DFT results

HSE06 predicts that LiO₂ (space group No. 14) (remark: without LO-TO splitting) has a top optical phonon of 1316 cm-1. HSE06 predicts that ordered Ba₁.₅Sr₀.₅AuO₂I (space group No. 8) has a calculated band gap of 3.43 eV. PBEsol gives LiVF₆ (space group No. 12) ([001] axis strained by +2.4%, remaining dimensions unchanged) an energy relative to the unstrained cell of 0.647 meV/atom and a uniaxial stress, positive in tension of 0.748 GPa. r2SCAN+rVV10 predicts that ZnIn₂SnN₄ (space group No. 82) has a volume of 14.4 Å³/atom. PET-OMat-S (machine-learned potential) gives ordered AgTe₀.₂₅S₁.₇₅ (space group No. 1) (under biaxial strain of +2.4% in the (001) plane) a volume of 24.7 Å³/atom. HSEsol gives ordered RbMg₀.₅Cd₀.₅F₃ (space group No. 225) (under biaxial strain of +0.75% in the (001) plane) a calculated band gap of 7.12 eV. PBEsol predicts that Sr₃CdIn₆O₁₂Te (space group No. 160) has a transverse speed of sound in a polycrystal of 1.355 km/s and an elastic Debye temperature of 163.2 K. PET-OMat-S (machine-learned potential) predicts that wurtzite CdTe (space group No. 186) has a lowest optical phonon at the zone centre (negative if imaginary) of 28.03 cm⁻¹.